When F4H2Sr in Fddd is calculated with r²SCAN, the quadrupole coupling size (H) is 0.060 MHz, the highest NQR line (H) is 0.045 MHz, the field gradient Vzz (F) is 10.7 ×10²¹ V/m² and the field gradient's asymmetry (F) is 0.27.
When GeLi2S4Zr in P2/m is calculated with r²SCAN, the quadrupole coupling size (Ge) is 7.84 MHz and the highest NQR line (Ge) is 1.30 MHz.
We ran r²SCAN+rVV10 on C10H6Cl6CoN2 in P-4b2 and found that its quadrupole coupling size (N) is 3.39 MHz and its highest NQR line (N) is 2.70 MHz.
We ran r²SCAN on CClNa3O3 in R-3c and found that its quadrupole coupling size (Cl) is 6.09 MHz and its highest NQR line (Cl) is 3.05 MHz.